ωB97X gives CoIr3Sb4Te4 (space group R3) (remark: doubtful: it includes the strain energy of another functional's geometry) a ΔE_mix vs. P213 IrSbTe and P213 CoSbTe of 7.940 meV atom⁻¹.

vdW-DF3-opt1 gives Co3IrSb4Te4 (space group R3) a ΔE_mix vs. P213 IrSbTe and P213 CoSbTe of 6.478 meV atom⁻¹.